With LDA, we obtain for CsRb₂TeH [P4/mmm, tetragonal] an atomic volume of 33.5 Å³/atom.

With PBEsol, we obtain for Zn₂Hg₃Mg₃O₈ [P4mm, tetragonal] (on the lattice of Mg3Cd3Zn2O8) a density of states within about 0.4 eV of the Fermi energy of 0.083 states/eV per atom.

Calculations on Rb₂SeBr₄ [I4/mmm, tetragonal] (+2% biaxial strain in the (110) plane, other dimensions held) with PBEsol yield a calculated min. direct gap of 1.875 eV.

With r²SCAN+rVV10, we obtain for Mo3Co3Al2 [R32] (at 8 GPa) an atomic volume of 12.7 Å³/atom.

With revTPSS, we obtain for TiRhCuSn [F-43m] a heat of formation of -0.53 eV atom⁻¹.

Calculations on SnMgF₆ [P312, trigonal] with QSGW yield a calculated min. direct gap of 11.70 eV.

Calculations on Zn₃Ca [Pm-3m, cubic] with r2SCAN yield a density of states within about 0.2 eV of the Fermi energy of 0.499 states/eV per atom, a mean Fermi speed of 8.272 10⁵ m/s, a ħω_p (directional average) of 7.827 eV and a direction-averaged ρλ of 8.059 10⁻¹⁶ Ω m².

With PBEsol, we obtain for GaScNa₂S₄ [I-4, tetragonal] a bulk elastic modulus of 28 GPa.